First-principles data

At the r²SCAN level, BeNi$_2$O$_4$ (space group Fd$\bar{3}$m) shows a largest local spin magnetic moment μ$_{spin}$ of 1.050 Bohr magnetons.
At the HSE03 level, a sheet of CoC2N2S2 (+6% uniaxial strain in its plane, at right angles to a shortest lattice vector) shows a largest local spin magnetic moment μ$_{spin}$ of 0.925 Bohr magnetons.
At the r²SCAN level, NaCoZr$_2$F$_{11}$ (space group C2/m) shows a largest local spin magnetic moment μ$_{spin}$ of 2.790 Bohr magnetons.
According to PBE, BaCo$_3$Pb$_6$ (space group Cmcm) has a largest local spin magnetic moment μ$_{spin}$ of 0.000 Bohr magnetons.